Task: estimate the HSE06 hybrid DFT result for CsBi3O4I2 [Amm2].
Answer: magnetization M 0.00 μ_B/atom

Task: estimate the r2SCAN+rVV10 result for MgH2 (magnesium hydride) [Pbcn].
Answer: magnetization M 0.00 μ_B/atom

Q: What does r2SCAN meta-GGA give for LiMnB4 [Immm]?
A: The magnetization M is 0.00 μ_B/atom.

Task: estimate the r2SCAN+rVV10 result for Na3NbSe4 [C2].
Answer: magnetization M 0.00 μ_B/atom

Task: estimate the r2SCAN+rVV10 result for Ra2Pd3 [Immm].
Answer: magnetization M 0.00 μ_B/atom

Q: What does r2SCAN meta-GGA give for KTaSiO5 [Pna21]?
A: The magnetization M is 0.00 μ_B/atom.

Q: What does r2SCAN meta-GGA give for Hf2TcIr [P4/mmm]?
A: The magnetization M is 0.00 μ_B/atom.

Q: What does r2SCAN meta-GGA give for LuAlSi [Cmcm]?
A: The magnetization M is 0.00 μ_B/atom.

Task: estimate the DFT (PBE) result for CuZnTeI [P3m1].
Answer: magnetization M 0.00 μ_B/atom

Task: estimate the r2SCAN meta-GGA result for Sc2Mg3Ru [P4/mmm].
Answer: magnetization M 0.00 μ_B/atom

Task: estimate the r2SCAN meta-GGA result for K4BaBi2 [R3m].
Answer: magnetization M 0.00 μ_B/atom

Task: estimate the r2SCAN+rVV10 result for KTi4S8 [I4/m].
Answer: magnetization M 0.00 μ_B/atom

Task: estimate the r2SCAN+D4 result for BiSiTe3 [R-3].
Answer: magnetization M 0.00 μ_B/atom

Q: What does r2SCAN meta-GGA give for TiCoBeAl [F-43m]?
A: The magnetization M is 0.00 μ_B/atom.

Task: estimate the r2SCAN meta-GGA result for ScPt5Al2 [I4/mmm].
Answer: magnetization M 0.00 μ_B/atom

Q: What does DFT (PBEsol) give for Ni2CuAuSn4 [P-3m1]?
A: The magnetization M is 0.00 μ_B/atom.

Q: What does r2SCAN meta-GGA give for V2MoO8 [Pmn21]?
A: The magnetization M is 0.00 μ_B/atom.

Task: estimate the HSE06 hybrid DFT result for Th3P4 (thorium(IV) phosphide) [I-43d].
Answer: magnetization M 0.00 μ_B/atom

Task: estimate the r2SCAN+rVV10 result for Rb2Ni3S4 [Fmmm].
Answer: magnetization M 0.00 μ_B/atom

Q: What does r2SCAN meta-GGA give for K2(NH2)Br [Cmm2]?
A: The magnetization M is 0.00 μ_B/atom.

Q: What does r2SCAN meta-GGA give for LiCaSBr [P4/nmm]?
A: The magnetization M is 0.00 μ_B/atom.

Task: estimate the r2SCAN meta-GGA result for LaCoNiAl5 [Imm2].
Answer: magnetization M 0.00 μ_B/atom

Task: estimate the r2SCAN meta-GGA result for KGaS2 (potassium thiogallate) [C2/c].
Answer: magnetization M 0.00 μ_B/atom

Q: What does r2SCAN+rVV10 give for ScBiSb2 [R-3m]?
A: The magnetization M is 0.00 μ_B/atom.

Task: estimate the r2SCAN+rVV10 result for Hf5Si3N [Cmcm].
Answer: magnetization M 0.00 μ_B/atom

Task: estimate the r2SCAN+rVV10 result for In3ICl2 [C2/m].
Answer: magnetization M 0.00 μ_B/atom

Task: estimate the r2SCAN+rVV10 result for Hf3Hg2B4 [P-6m2].
Answer: magnetization M 0.00 μ_B/atom

Task: estimate the r2SCAN meta-GGA result for CaLa3Sb2 [I4mm].
Answer: magnetization M 0.14 μ_B/atom

Task: estimate the HSE06 hybrid DFT result for monoclinic lithium metatitanate.
Answer: magnetization M 0.00 μ_B/atom

Q: What does r2SCAN meta-GGA give for ScFe4Si2 [Pnnm]?
A: The magnetization M is 0.00 μ_B/atom.

Q: What does r2SCAN meta-GGA give for ScS (scandium monosulfide) [P63/mmc]?
A: The magnetization M is 0.00 μ_B/atom.

Task: estimate the r2SCAN meta-GGA result for BaCaSn [Pnma].
Answer: magnetization M 0.00 μ_B/atom